Calculated properties

Crystal & Space group & System & Functional & Remark & Result & observed \\
\hline
ThCr2Si2-type SrRh$_2$As$_2$ (1 0 0) & - & 8.1 Å film & DFT (PBEsol) & - & average DOS within approximately ±0.2 eV of the Fermi level 0.397 states/eV per atom & - \\
Rb$_2$HgO$_2$ (1 1 0) & I4/mmm & 11.6 Å film & r2SCAN meta-GGA & - & γ$_{surf}$ 0.19 J m-2 & - \\
TaWS$_2$Se$_2$ & P3m1 & - & TM & - & average DOS within approximately ±0.4 eV of the Fermi level 0.358 states/eV per atom & - \\
TaMoSe$_3$Te & Cm & 2D form, 2 layers & HSE06+D3(BJ) & - & valence band maximum below the vacuum level 5.42 eV & - \\
KLaFe$_2$O$_6$ & P4/mmm & Zn$_\text{Fe}$ center, 1 in 8 & r2SCAN meta-GGA & doubtful & spin polarisation near the Fermi level 44.38 % & - \\
B$_7$P$_2$As$_3$Sb$_2$ & R3m & C$_\text{B}$ center (next to 1 As and 3 P), 1 in 28 & HSE06 hybrid DFT & - & computed HOMO-LUMO gap 0.000 eV & - \\
Hf$_2$TiGeO$_8$ & P2/m & Vac$_\text{O}^{0}$ center (next to 1 Ge and 2 Hf), 24-atom cell, from the pure elements & SevenNet-0 (machine-learned potential) & - & ΔE$_f$ 5.08 eV & - \\
Ca$_2$C$_2$At (0 1 0) & C2/c & 4.2 Å film & r2SCAN meta-GGA & - & average nearest-neighbor distance ⟨d$_{NN}$⟩ 2.091 Å; slab thickness between the outermost nuclei 3.815 Å; smallest interatomic separation 1.277 Å & - \\
VPt & P4/mmm & (101) surface, 6.6 Å film & r2SCAN meta-GGA & - & average DOS within approximately ±0.2 eV of the Fermi level 1.047 states/eV per atom & - \\
Ta3TeI7 & P63mc & - & SevenNet-0+D3(BJ) (machine-learned potential) & - & cell volume per atom 31.3 Å³ per atom & - \\
HfNb$_2$Te$_6$ & C2/m & - & r²SCAN+D3(BJ) & - & average nearest-neighbor distance around Nb (CN = 6) 2.820 Å & - \\
Sr$_2$Ca$_3$LaTe$_6$ & C2/m & Vac$_\text{Te}^{0}$ center (next to 3 Ca and 3 Sr), 36-atom cell & v2-sregTM & - & average DOS within approximately ±0.4 eV of the Fermi level 0.324 states/eV per atom & - \\
LaPd$_4$Sn$_2$ (0 0 1) & P4$_2$/mnm & 6.3 Å film & HSE06 hybrid DFT & - & work function Φ 3.79 eV & - \\
2H-ScCuO2 & P63/mmc & La substituting for Sc, 1 in 8 & HSE06 hybrid DFT & - & computed widest band gap in the vicinity of the Fermi level 3.520 eV; computed HOMO-LUMO gap 3.520 eV & undoped ScCuO2 (phase not stated): optical gap = 3.3 eV \\
YPd$_2$Sn & - & (110)-cut slab, about 7 Å thick & HSE06 hybrid DFT & - & average DOS within approximately ±0.2 eV of the Fermi level 0.293 states/eV per atom & - \\
MgSc$_2$Ni & P4/mmm & Pb$_\text{Mg}$ center, 1 in 8 & HSE06 hybrid DFT & - & energy of substitution -1.23 eV & - \\